CrNi₆Pt₂ (#12); r2SCAN meta-GGA; ⟨q_Bader⟩(Cr): 1.01 e; ⟨q_Bader⟩(Ni): 0.09 e; ⟨q_Bader⟩(Pt): -0.78 e